GeSnC<sub>2</sub> in P-6m2 was studied in LDA (remark: without LO-TO splitting), where its top zone-centre optical mode equals 867 cm^-1.
Ca<sub>2</sub>Rb<sub>2</sub>AsSb in P4mm (ε<sub>biax</sub> = +1.5% in the (001) plane) was studied in MACE-MPA-0 (machine-learned potential) (remark: without LO-TO splitting), where its top zone-centre optical mode equals 184 cm^-1.
Within MACE-MPA-0 (machine-learned potential), Sr<sub>2</sub>BaGe<sub>3</sub>O<sub>9</sub> in P4/mmm (remark: without LO-TO splitting) is found to have a top zone-centre optical mode of 633 cm^-1.
Within PET-OMat-S (machine-learned potential), Fe2CoPd in R3m (remark: without LO-TO splitting) is found to have a top zone-centre optical mode of 270 cm^-1.